Calculated properties

PET-OMat-S (machine-learned potential) gives InGaAl4P2Sb4 [Cm] a K0 of 54 GPa.